layer of AlSb on −1%-strained GaSb, starting with the cation plane
functional: DFT (PBEsol)
unsigned barrier strain: 1.74 %